Compound, Symmetry, System, Method, Remark, Result, experimental value
"P-4m2 InGaAs2(001) [zincblende (100)] on F-43m InAs(100), fit 4", -, -, r2SCAN+rVV10, -, ideal work of separation 1.84 J/m², -
Ge2La2NY2, I4/mmm, -, r²SCAN, -, V/N 24.9 Å³/atom, -
F11LaZr2, Ibam, electron carriers, HSE06+SOC, -, Seebeck coefficient at 600 K and a carrier concentration of 1e+18 cm⁻³ -745 uV/K; Seebeck coefficient at 600 K and a carrier concentration of 1e+19 cm⁻³ -546 uV/K; Seebeck coefficient at 600 K and a carrier concentration of 1e+20 cm⁻³ -348 uV/K; Seebeck coefficient at 600 K and a carrier concentration of 1e+21 cm⁻³ -150 uV/K, -
Bi3LaTe6, P21/m, "Gd_La, in the growth that favours it most", r2SCAN+rVV10 with HSE06 band edges, -, defect formation enthalpy with the Fermi energy at midgap 0.12 eV, -
La2PtSr, R3m, -, r²SCAN, -, spin polarization at EF -9 %, -
Au2HfZn3, P6/mmm, -, r²SCAN, -, absolute value of eQV_zz/h at the gold nucleus 128 MHz; max. NQR freq. (Au) 63.8 MHz, -
Cr(110) coating on LiGaO2(100), -, -, r2SCAN+rVV10 with HSE06 band edges, -, Schottky barrier to the conduction band 1.11 eV, -
CCuNS, Pbca, on the r2SCAN structure, G0W0@HSE06, -, computed band gap Eg 4.48 eV, CCuNS (phase not stated): band gap = 3.4 eV (p-type)
In5Sn3, P4/mmm, -, r²SCAN, -, ΔE_hull 98 meV/atom, -
SrAs0.5Ru1.5O6, P-31m, random solid solution, r²SCAN, -, net spin magnetization 0.00 Bohr magnetons per atom; (V − V_Vegard)/V_Vegard 0.2 %, -
amorphous Ti0.9Ta0.1O1.76N0.2 on GaN, -, -, r²SCAN, a learned potential made the glass, insulator density 4.019 g/cm3; electronic contribution to the insulator's dielectric constant 5.151, -
AgHgBr3, Cmc21, -, r2SCAN+rVV10, -, electric field gradient Vzz at Hg -23.5 ×10²¹ V/m²; EFG asymmetry (Hg) 0.21; absolute value of eQV_zz/h at the mercury nucleus 219 MHz; max. NQR freq. (Hg) 111 MHz, -
Al2GaP3, Cc, V_Ga, r2SCAN with HSE06 band edges, further charges may be stable, number of unpaired spins in charge state +3 0.00; number of unpaired spins in charge state +1 0.00, -
amorphous Sb16As14Se70, -, -, r2SCAN+rVV10, -, average coordination number 2.320, -
CaCoFeGe2, I-4m2, -, r2SCAN+SOC, -, Fe orbital magnetic moment (spin quantization axis along c) 0.051 μ_B; Fe orbital magnetic moment (spin quantization axis along a) 0.070 μ_B, -
MgNb2Se4, C2/m, -, r²SCAN, -, DOS at the Fermi level 0.22 per eV per atom; Sommerfeld constant without mass enhancement 3.71 mJ/(mol K²), -